First-principles data

Crystal  System  Method  Remark  Result
the reactant complex of the gas-phase reaction RuO4 + SiF(OSiH3)3 → RuO3(OSi(OSiH3)3)F  singlet; second reactant: a molecular model of a fluoride; surface modeled: silica  PW6B95-D3(BJ)//ωB97X-D3(BJ)  not checked against measurements  enthalpy minus the summed enthalpies of the isolated reactants, all at 298 K -24.8 kJ mol⁻¹
Hf(NH3)Cl4 adsorbed on Hf/N-terminated HfN(100)  -  r2SCAN+rVV10//rev-vdW-DF2  the same calculation in rev-vdW-DF2 missed its lab check; the program warned about an electronic state  formation energy ΔE_f with respect to solid hafnium and gaseous HCl, NH3 and H2 -12.13 eV